Within G0W0@r2SCAN, Tl2Sb3Te6 [R-3m] (start: r²SCAN) is found to have a G0W0 quasiparticle weight at the Fermi level (r2SCAN starting point) of 0.726, a band narrowing at E_F from r2SCAN to G0W0 of -1 % and an occupied band width W_occ (G0W0 starting from r²SCAN) of 6.05 eV. Within G0W0@r2SCAN, GeZr [Pnma] (start: r²SCAN) is found to have a G0W0 quasiparticle weight at the Fermi level (r2SCAN starting point) of 0.73, a band narrowing at E_F from r2SCAN to G0W0 of 0.00 % and an occupied band width W_occ (G0W0 starting from r²SCAN) of 5.68 eV.